Simulation summary

A substitutional gallium impurity at the hafnium site complexed with a vacant oxygen site in ordered Hf0.5Zr0.5O2 in Pc (polar orthorhombic phase, Hf and Zr in alternate (001) planes, charge 0, spin 1/2, on the O site with 2 Hf and 1 Zr at a mean 2.11 Å, about C1 symmetry, nucleus: Zr with 6 O at 2.01 to 2.19 Å, 3.98 Å from the atom with the most spin) was studied in HSE06 (remark: this charge is never the stable one; the isotropic part lacks core polarization), where its anisotropic component (A∥ − A_iso)/2 of the ⁹¹Zr hyperfine tensor equals -3.14 MHz.
A substitutional silver impurity at the zirconium site in monoclinic ZrO2 in P21/c (charge -2, spin 1/2, about C1 symmetry, nucleus: Zr with 7 O at 1.99 to 2.28 Å, 3.71 Å from the atom with the most spin) was studied in DD-PBE0 on HSE06 geometries (remark: hardly checked against measurements for such a metal; the isotropic part lacks core polarization), where its anisotropic component (A∥ − A_iso)/2 of the ⁹¹Zr hyperfine tensor equals -1.31 MHz.